{"compound": "Ta5NbC4", "space_group": "P4/m", "system": "at 1.5 GPa", "method": "r2SCAN+SOC", "calculated VBM–CBM gap [eV]": 0.0}
{"compound": "Ga3AsS2", "space_group": "Immm, orthorhombic", "method": "MS-PBEl", "calculated VBM–CBM gap [eV]": 0.0}
{"compound": "delafossite CuInO2", "system": "under +1.2% shear between [0001] and [1-100]", "method": "DFT-HSE06", "calculated VBM–CBM gap [eV]": 1.7}
{"compound": "RuCuAl2", "space_group": "Cmmm", "method": "DFT-HSE06", "calculated VBM–CBM gap [eV]": 0.0}